Calculated properties

monoclinic BaAlNbO5 (space group C2/c, No. 15), substitutional W impurity at the Nb site (WNb) / HSE06 / (0/+) donor level above the valence band 3.53 eV / donor ionization energy (0/+) 0.95 eV / acceptor ionization energy (-/0) 3.98 eV / (-/0) acceptor level below the conduction band 0.50 eV